First-principles data

the reaction CH2CHO* → CH2CO* + H* on Ir(111) by rev-vdW-DF2 → d(C–H) at the transition state for the bond being cleaved 1.41 Å, magnitude of the imaginary vibrational wavenumber at the saddle point, slab kept rigid 531 cm-1, q_Bader(ads) at the TS -0.36 e, E_ZPE(TS) − E_ZPE(IS) -0.11 eV
CH3CH(CH3)O* → CH3C(CH3)O* + H* on the Si-terminated C54-TiSi2(111) surface by rev-vdW-DF2 → d(C–H) at the transition state for the bond being cleaved 2.01 Å, magnitude of the imaginary vibrational wavenumber at the saddle point, slab kept rigid 235 cm-1, q_Bader(ads) at the TS -0.82 e, E_ZPE(TS) − E_ZPE(IS) -0.21 eV
decomposition of surface-bound MoO(C2H5)F3 to surface-bound MoO(C2H4)F3 and hydrogen adatom on Mo(110) by rev-vdW-DF2 → d(C–H) at the transition state for the bond being cleaved 1.45 Å, magnitude of the imaginary vibrational wavenumber at the saddle point, slab kept rigid 712 cm-1, q_Bader(ads) at the TS -2.05 e, E_ZPE(TS) − E_ZPE(IS) -0.11 eV
Pt(111): cyclo[C(CH2)CCHCHCH]* → cyclo[C(CH)CCHCHCH]* + H* by rev-vdW-DF2 → d(C–H) at the transition state for the bond being cleaved 1.54 Å, magnitude of the imaginary vibrational wavenumber at the saddle point, slab kept rigid 766 cm-1, q_Bader(ads) at the TS -0.09 e, E_ZPE(TS) − E_ZPE(IS) -0.15 eV
the reaction CH3CHCH3* → CH3CCH3* + H* on Si-terminated tetragonal WSi2(112) by rev-vdW-DF2 (remark: the barrier may be too low, as DFT didn't follow the whole path) → d(C–H) at the transition state for the bond being cleaved 1.94 Å, magnitude of the imaginary vibrational wavenumber at the saddle point, slab kept rigid 447 cm-1, q_Bader(ads) at the TS -1.10 e, E_ZPE(TS) − E_ZPE(IS) -0.17 eV
CH3CH_ads → CH2CH_ads + H_ads on silicon-terminated Mo3Si(110) by rev-vdW-DF2 → d(C–H) at the transition state for the bond being cleaved 1.75 Å, magnitude of the imaginary vibrational wavenumber at the saddle point, slab kept rigid 622 cm-1, q_Bader(ads) at the TS -1.11 e, E_ZPE(TS) − E_ZPE(IS) -0.12 eV
reaction Ru(acac)2(CO)2* → Ru(CH3C(O)CHC(CH2)O)(acac)(CO)2* + H* on Ru(10-15), acac: acetylacetonate by rev-vdW-DF2 → d(C–H) at the transition state for the bond being cleaved 1.43 Å, magnitude of the imaginary vibrational wavenumber at the saddle point, slab kept rigid 847 cm-1, q_Bader(ads) at the TS -1.53 e, E_ZPE(TS) − E_ZPE(IS) -0.14 eV
the reaction Rh(CH2CHCH2)2* → Rh(CH2CHCH2)(CH2CHCH)* + H* on Rh(111) by rev-vdW-DF2 → d(C–H) at the transition state for the bond being cleaved 1.39 Å, magnitude of the imaginary vibrational wavenumber at the saddle point, slab kept rigid 587 cm-1, q_Bader(ads) at the TS -0.08 e, E_ZPE(TS) − E_ZPE(IS) -0.12 eV
reaction Ti(CH3)2Cp2* → Ti(cyclo[CCHCHCHCH])(CH3)2(Cp)* + H* on Al-terminated Al3Ti(110) precovered with 2.7 CH3CH(CH2)CH3 per nm², 1.87 nm² cell by rev-vdW-DF2 (remark: the barrier may be too high, as the path starts above the reactants' lowest state) → d(C–H) at the transition state for the bond being cleaved 1.21 Å, magnitude of the imaginary vibrational wavenumber at the saddle point, slab kept rigid 123 cm-1, q_Bader(ads) at the TS -0.76 e, E_ZPE(TS) − E_ZPE(IS) -0.14 eV
the reaction CH3CH2CH2CH* → CH3CH2CH2C* + H* on N/Ti-terminated TiN(100) by rev-vdW-DF2 → d(C–H) at the transition state for the bond being cleaved 1.53 Å, magnitude of the imaginary vibrational wavenumber at the saddle point, slab kept rigid 1027 cm-1, q_Bader(ads) at the TS 0.02 e, E_ZPE(TS) − E_ZPE(IS) -0.13 eV
the reaction HN(CH3)2* → CH3NHCH2* + H* on Si-terminated MnP-type RhSi(011) (axes b < a < c) by rev-vdW-DF2 → d(C–H) at the transition state for the bond being cleaved 1.62 Å, magnitude of the imaginary vibrational wavenumber at the saddle point, slab kept rigid 916 cm-1, q_Bader(ads) at the TS -0.17 e, E_ZPE(TS) − E_ZPE(IS) -0.18 eV
the reaction CH3CHCH2* → CH2CHCH2* + H* on Cu(111) by rev-vdW-DF2 → d(C–H) at the transition state for the bond being cleaved 1.61 Å, magnitude of the imaginary vibrational wavenumber at the saddle point, slab kept rigid 1013 cm-1, q_Bader(ads) at the TS -0.22 e, E_ZPE(TS) − E_ZPE(IS) -0.18 eV
decomposition of surface-bound CH3N to surface-bound CH2N and hydrogen adatom on Ni(111) by rev-vdW-DF2 → d(C–H) at the transition state for the bond being cleaved 1.50 Å, magnitude of the imaginary vibrational wavenumber at the saddle point, slab kept rigid 937 cm-1, q_Bader(ads) at the TS -0.58 e, E_ZPE(TS) − E_ZPE(IS) -0.15 eV
the reaction CH* → C* + H* on Mo/Si-terminated tetragonal MoSi2(110) by rev-vdW-DF2 → d(C–H) at the transition state for the bond being cleaved 1.73 Å, magnitude of the imaginary vibrational wavenumber at the saddle point, slab kept rigid 1043 cm-1, q_Bader(ads) at the TS -2.08 e, E_ZPE(TS) − E_ZPE(IS) -0.16 eV
surface reaction HCO* → CO* + H* on the Si-terminated IrSi(011) surface (axes b < a < c) by rev-vdW-DF2 → d(C–H) at the transition state for the bond being cleaved 1.30 Å, magnitude of the imaginary vibrational wavenumber at the saddle point, slab kept rigid 91 cm-1, q_Bader(ads) at the TS -0.24 e, E_ZPE(TS) − E_ZPE(IS) -0.13 eV
reaction tmeda* + O* → CH3N(CH3)CH2CHN(CH3)CH3* + OH* on Co(0001), tmeda: tetramethylethylenediamine by rev-vdW-DF2 (remark: a lower path, on which other bonds change too, may exist) → d(C–H) at the transition state for the bond being cleaved 1.49 Å, H···O distance in the TS geometry (bond making) 1.16 Å, magnitude of the imaginary vibrational wavenumber at the saddle point, slab kept rigid 1043 cm-1, q_Bader(ads) at the TS -0.91 e, E_ZPE(TS) − E_ZPE(IS) -0.15 eV
HCO_ads → CO_ads + H_ads on silicon-terminated NbSi2(10-12) by rev-vdW-DF2 (remark: the surface itself rearranges) → d(C–H) at the transition state for the bond being cleaved 1.63 Å, magnitude of the imaginary vibrational wavenumber at the saddle point, slab kept rigid 1020 cm-1, q_Bader(ads) at the TS -1.59 e, E_ZPE(TS) − E_ZPE(IS) -0.16 eV
the reaction CHCHCHC* → CCHCHC* + H* on Al-terminated γ-TiAl(110) by rev-vdW-DF2 → d(C–H) at the transition state for the bond being cleaved 1.65 Å, magnitude of the imaginary vibrational wavenumber at the saddle point, slab kept rigid 971 cm-1, q_Bader(ads) at the TS -3.88 e, E_ZPE(TS) − E_ZPE(IS) -0.16 eV
H loss from cyclic CCHCHCHCHCH* to cyclic CCCHCHCHCH* and adsorbed H on Al-terminated RuAl(100) by rev-vdW-DF2 → d(C–H) at the transition state for the bond being cleaved 1.46 Å, magnitude of the imaginary vibrational wavenumber at the saddle point, slab kept rigid 1234 cm-1, q_Bader(ads) at the TS -1.41 e, E_ZPE(TS) − E_ZPE(IS) -0.18 eV
the reaction CHC* → C2* + H* on Si-terminated TaSi2(10-12) by rev-vdW-DF2 → d(C–H) at the transition state for the bond being cleaved 1.59 Å, magnitude of the imaginary vibrational wavenumber at the saddle point, slab kept rigid 1080 cm-1, q_Bader(ads) at the TS -2.51 e, E_ZPE(TS) − E_ZPE(IS) -0.19 eV
the reaction Sc(acac)3* → Sc(CH3C(O)CHC(CH2)O)(acac)2* + H* on Al/Sc-terminated Al3Sc(111), acac: acetylacetonate by rev-vdW-DF2 → d(C–H) at the transition state for the bond being cleaved 1.56 Å, magnitude of the imaginary vibrational wavenumber at the saddle point, slab kept rigid 909 cm-1, q_Bader(ads) at the TS -4.01 e, E_ZPE(TS) − E_ZPE(IS) -0.17 eV
reaction dmap* → CH3N(CH3)CH2C(CH3)O* + H* on Al/Ni-terminated NiAl(110), dmap: 1-dimethylamino-2-propoxide by rev-vdW-DF2 → d(C–H) at the transition state for the bond being cleaved 1.73 Å, magnitude of the imaginary vibrational wavenumber at the saddle point, slab kept rigid 778 cm-1, q_Bader(ads) at the TS -1.13 e, E_ZPE(TS) − E_ZPE(IS) -0.19 eV
the reaction CH3N* → CH2N* + H* on Si-terminated TiSi(210) (axes b < c < a) by rev-vdW-DF2 → d(C–H) at the transition state for the bond being cleaved 1.82 Å, magnitude of the imaginary vibrational wavenumber at the saddle point, slab kept rigid 824 cm-1, q_Bader(ads) at the TS -1.53 e, E_ZPE(TS) − E_ZPE(IS) -0.15 eV
reaction Pt(acac)2* → Pt(CH3C(O)CHC(CH2)O)(acac)* + H* on Si-terminated PtSi(011) (axes b < a < c), acac: acetylacetonate by rev-vdW-DF2 → d(C–H) at the transition state for the bond being cleaved 1.59 Å, magnitude of the imaginary vibrational wavenumber at the saddle point, slab kept rigid 1138 cm-1, q_Bader(ads) at the TS -0.64 e, E_ZPE(TS) − E_ZPE(IS) -0.17 eV
*CHCHCHCHC → *CHCCHCHC + *H on theta-CuAl2(001) (Al-terminated) by rev-vdW-DF2 → d(C–H) at the transition state for the bond being cleaved 1.57 Å, magnitude of the imaginary vibrational wavenumber at the saddle point, slab kept rigid 744 cm-1, q_Bader(ads) at the TS -3.85 e, E_ZPE(TS) − E_ZPE(IS) -0.15 eV
CH3CC(ad) → CH2CC(ad) + H(ad) on β-Mo2N(001) (Mo/N-terminated) by rev-vdW-DF2 → d(C–H) at the transition state for the bond being cleaved 1.61 Å, magnitude of the imaginary vibrational wavenumber at the saddle point, slab kept rigid 827 cm-1, q_Bader(ads) at the TS -1.35 e, E_ZPE(TS) − E_ZPE(IS) -0.11 eV
decomposition CH3N(CH2)CHCHN(CH2)CH3* → CH3N(CH2)CHCHN(CH2)CH2* + H* over Ni-terminated δ-Ni2Si(100), indexed with b < a < c by rev-vdW-DF2 → d(C–H) at the transition state for the bond being cleaved 2.12 Å, magnitude of the imaginary vibrational wavenumber at the saddle point, slab kept rigid 283 cm-1, q_Bader(ads) at the TS -0.20 e, E_ZPE(TS) − E_ZPE(IS) -0.17 eV
CH2CN_ads → CHCN_ads + H_ads on silicon-terminated CoSi2(111) by rev-vdW-DF2 → d(C–H) at the transition state for the bond being cleaved 1.59 Å, magnitude of the imaginary vibrational wavenumber at the saddle point, slab kept rigid 829 cm-1, q_Bader(ads) at the TS -0.96 e, E_ZPE(TS) − E_ZPE(IS) -0.14 eV
reaction Ni(iPr-dad)2* → Ni(CH3CH(CH3)NCHCHNC(CH3)CH3)(iPr-dad)* + H* on Ni/Si-terminated NiSi(111) precovered with 13.0 Si per nm², 1.54 nm² cell, iPr-dad: 1,4-diisopropyl-1,4-diazabutadiene by rev-vdW-DF2 (remark: the search may have missed a lower arrangement of the layer) → d(C–H) at the transition state for the bond being cleaved 1.55 Å, magnitude of the imaginary vibrational wavenumber at the saddle point, slab kept rigid 616 cm-1, q_Bader(ads) at the TS -0.58 e, E_ZPE(TS) − E_ZPE(IS) -0.17 eV